[r2SCAN+rVV10] hydroxylated m-HfO₂(-111) (2.3 terminal OH nm⁻², 2.3 bridging OH nm⁻²), reaction O-H* + AlBr3 → O-AlBr2* + HBr (first ligand exchange), 1.31 nm² cell (remark: other bonds change too; the saddle covers only part of the step; the saddle may be that of another motion; charges from the smooth valence density): Bader charge on the reacting H atom in the transition state = 0.66 e, Bader charge on the reacting Al atom in the transition state = 2.35 e, Bader charge on the reacting Br atom in the transition state = -0.76 e
[r2SCAN+rVV10] Al₀.₅Ga₀.₅N(0001) otherwise covered with H, reaction CH3* + H* → CH4(g) (recombinative desorption) at two neighbouring top atoms (Ga-CH3 and Ga-H), H on three top atoms in four, 1.02 nm² cell (remark: one random arrangement of the alloy; charges from the smooth valence density): Bader charge on the reacting H atom in the transition state = 0.08 e, Bader charge on the reacting C atom in the transition state = -0.46 e
[r2SCAN+rVV10] α-cristobalite SiO2(101) with 4.9 single silanols per nm², reaction O-H* + ZnMe2 → O-ZnMe* + CH4 (first ligand exchange), 1.63 nm² cell (remark: charges from the smooth valence density): Bader charge on the reacting H atom in the transition state = 0.46 e, Bader charge on the reacting Zn atom in the transition state = 1.01 e, Bader charge on the reacting C atom in the transition state = -0.42 e
[r2SCAN+rVV10] hydroxyl-terminated β-Ga₂O₃(010), 5.8 terminal OH and 5.8 bridging OH per nm², reaction O-H* + AlMe3 → O-AlMe2* + CH4 (first ligand exchange), 1.37 nm² cell: Bader charge of the reacting H atom at the transition state = 0.47 e, Bader charge of the reacting Al atom at the transition state = 2.44 e, Bader charge of the reacting C atom at the transition state = -0.61 e